* near-interface W_In in an a-HfO2/a-In3GaZn2O8 stack, a-In3GaZn2O8 side of interface 1, d = 3.0 Å: TASK (remark: one site in one model; the glass itself may hold the carrier; the same calculation in HSE06 missed its lab check) E(+3/+2) − EV, with EV of amorphous In3GaZn2O8 1.43 eV